Simulation summary

Hf<sub>2</sub>VZn (P4/mmm)
functional: r2SCAN meta-GGA
formation energy: 0.0 eV per atom

TaAsTe (Immm)
functional: r2SCAN+SOC
remark: doubtful: it includes the strain energy of another functional's geometry
formation energy: -0.4 eV per atom

Ti2CuAl4 (R3m)
functional: PET-MAD-S 1.6 (machine-learned potential)
formation energy: -0.1 eV per atom

Nb3MoCN2 (Immm, no. 71)
functional: WC
remark: doubtful: it includes the strain energy of another functional's geometry
formation energy: -1.0 eV per atom

Nb<sub>2</sub>MoNi (P4/mmm)
functional: HSE06 hybrid DFT
remark: doubtful: it includes the strain energy of another functional's geometry
formation energy: -0.1 eV per atom

Y3Pd2 (P4/mbm)
functional: HSE06 hybrid DFT
remark: doubtful: it includes the strain energy of another functional's geometry
formation energy: -0.8 eV per atom

W<sub>2</sub>Se<sub>3</sub>Te (P2/m), atomically thin sheet, 1-layer-thick film
functional: PET-OMAD-S+D3(BJ) (machine-learned potential)
formation energy: -0.2 eV per atom

GaP (R-3m)
functional: r2SCAN+D3(BJ)
formation energy: -0.4 eV per atom
measured: GaP (zincblende, F-43m): formation enthalpy -100.4 kJ/mol (298.15 K)

Ta<sub>2</sub>CoIrGe<sub>2</sub> (Pmc2<sub>1</sub>)
functional: PET-OMat-S (machine-learned potential)
formation energy: -0.4 eV per atom

Co<sub>4</sub>BC (Fdd2)
functional: r2SCAN meta-GGA
remark: doubtful: the cell's symmetry or starting geometry may have kept it from a lower structure
formation energy: 0.2 eV per atom

Sr<sub>2</sub>La<sub>2</sub>CoTe<sub>2</sub>O<sub>12</sub> (R-3)
functional: GGA-PBEsol
formation energy: -2.2 eV per atom

TaSeTe (P3m1)
functional: DFT-LDA
remark: doubtful: it includes the strain energy of another functional's geometry
formation energy: -0.5 eV per atom

HfTiIrAl<sub>8</sub> (I4/mmm)
functional: DFT-LDA
remark: doubtful: it includes the strain energy of another functional's geometry
formation energy: -0.5 eV per atom

Hf<sub>2</sub>TaIr (P4/mmm)
functional: SCAN+rVV10
remark: doubtful: it includes the strain energy of another functional's geometry
formation energy: -0.5 eV per atom

Ba2SrFe2PbO9 (P-3m1)
functional: TM
remark: doubtful: it includes the strain energy of another functional's geometry
formation energy: -2.0 eV per atom

ZrS<sub>2</sub> (R-3m), atomically thin sheet, 1-layer-thick film
functional: r2SCAN+D3(BJ)-ATM
formation energy: -1.8 eV per atom

Ta<sub>2</sub>RuPt (C2/m)
functional: HSE06 hybrid DFT
remark: doubtful: it includes the strain energy of another functional's geometry
formation energy: -0.6 eV per atom

Ca3ZnPS2Cl (Immm)
functional: GGA-PBEsol
formation energy: -1.5 eV per atom

BaCaAg2SeTeF2 (Imm2)
functional: r2SCAN meta-GGA
formation energy: -2.2 eV per atom

HfZr<sub>3</sub>GaSi (C2)
functional: r2SCAN meta-GGA
formation energy: -0.7 eV per atom

RbKAu2S2 (Amm2)
functional: r2SCAN meta-GGA
formation energy: -0.9 eV per atom

SrRuIrSi2 (I-4m2)
functional: MACE-MPA-0 (machine-learned potential)
formation energy: -0.8 eV per atom

SnSi<sub>7</sub>Ge<sub>8</sub> (P3m1)
functional: DFT-LDA
formation energy: 0.1 eV per atom

WMoS2Se2 (P2/m), sheet, 1 layer
functional: PET-MAD-S 1.6+D3(BJ) (machine-learned potential)
formation energy: -0.8 eV per atom

TiVWFe<sub>7</sub>Co<sub>2</sub> (Cm)
functional: PET-OMat-S (machine-learned potential)
formation energy: -0.1 eV per atom

Sc<sub>6</sub>GeTe<sub>3</sub>S<sub>2</sub> (C2)
functional: DFT-LDA
remark: doubtful: it includes the strain energy of another functional's geometry
formation energy: -1.4 eV per atom

Ca<sub>2</sub>CdAsBi (Cmc2<sub>1</sub>)
functional: MACE-MPA-0 (machine-learned potential)
formation energy: -0.8 eV per atom

Ga13C2 (R-3m)
functional: GGA-PBEsol
formation energy: 0.2 eV per atom

Rb<sub>4</sub>Mg<sub>2</sub>IClBr<sub>6</sub> (C2/m)
functional: GGA-PBEsol
formation energy: -1.8 eV per atom

CsHg2TlTe3Se (P1)
functional: r2SCAN meta-GGA
formation energy: -0.5 eV per atom

Cs<sub>2</sub>ZnSnSe<sub>4</sub> (I-42m)
functional: PET-OMat-S (machine-learned potential)
formation energy: -0.8 eV per atom

FrYO<sub>2</sub> (P6<sub>3</sub>/mmc)
functional: r2SCAN+D3(BJ)
formation energy: -2.9 eV per atom